Calculated properties

LuHf5Si4 in Amm2 was studied in r2SCAN, where its resistivity at 300 K of a square wire 8 nm wide in r2SCAN equals 61.2 μΩ cm.
MgTi4N5 in C2/m was studied in r2SCAN, where its resistivity at 300 K of a square wire 8 nm wide in r2SCAN equals 43.0 μΩ cm.
Er3Tl4 in R-3 was studied in r2SCAN, where its resistivity at 300 K of a square wire 8 nm wide in r2SCAN equals 102.6 μΩ cm.
Within r2SCAN, Y4As3S in I4/mmm is found to have a resistivity at 300 K of a square wire 8 nm wide in r2SCAN of 39.1 μΩ cm.
Within r2SCAN, Hf3InC2 in P63/mmc is found to have a resistivity at 300 K of a square wire 8 nm wide in r2SCAN of 25.6 μΩ cm.
Zr2AlN in P63/mmc was studied in r2SCAN, where its resistivity at 300 K of a square wire 8 nm wide in r2SCAN equals 37.7 μΩ cm.
CaNi6Si4 in P-6m2 was studied in r2SCAN, where its resistivity at 300 K of a square wire 8 nm wide in r2SCAN equals 26.1 μΩ cm.
La2ZnO2 in I4/mmm was studied in r2SCAN, where its resistivity at 300 K of a square wire 8 nm wide in r2SCAN equals 55.6 μΩ cm.
MoSi in P213 was studied in r2SCAN, where its resistivity at 300 K of a square wire 8 nm wide in r2SCAN equals 95.0 μΩ cm.
Sc3GeN2 in P63/mmc was studied in r2SCAN, where its resistivity at 300 K of a square wire 8 nm wide in r2SCAN equals 40.7 μΩ cm.
Within r2SCAN, Nb2BN in Cmcm is found to have a resistivity at 300 K of a square wire 8 nm wide in r2SCAN of 31.8 μΩ cm.
Within r2SCAN, mitrofanovite Pt3Te4 in R-3m is found to have a resistivity at 300 K of a square wire 8 nm wide in r2SCAN of 32.5 μΩ cm.